{"formula": "tetragonal HfO2(100) slab", "case": "5.4 Å thick layer", "xc": "PBE", "valence band maximum below the vacuum level [eV]": 4.58}